Computed values

GeCl4 + HBr → GeBrCl3 + HCl protolysis transition state in the gas phase, singlet path
functional: ωB97X-D3(BJ)
breaking germanium–chlorine bond distance: 2.40 Å
Mayer bond order for the Ge-Cl bond being cleaved: 0.59
breaking hydrogen–bromine bond distance: 1.79 Å
Mayer bond order for the H-Br bond being cleaved: 0.36
forming Ge–Br bond length: 2.58 Å
BO_Mayer(Ge–Br) of the forming bond: 0.64

GeClF3 + HF → GeF4 + HCl protolysis transition state in the gas phase, singlet path
functional: ωB97X-D3(BJ)
breaking germanium–chlorine bond distance: 2.38 Å
Mayer bond order for the Ge-Cl bond being cleaved: 0.65
breaking hydrogen–fluorine bond distance: 1.15 Å
Mayer bond order for the H-F bond being cleaved: 0.46
forming Ge–F bond length: 1.91 Å
BO_Mayer(Ge–F) of the forming bond: 0.58